[HSE06] ordered Cs₀.₅K₁.₅S₀.₅Se₀.₅ in R3m (remark: doubtful: it includes the strain energy of another functional's geometry): energy relative to the composition-weighted average of Cs₄SSe and K₄SSe in their R3̄m forms = 19.79 meV/atom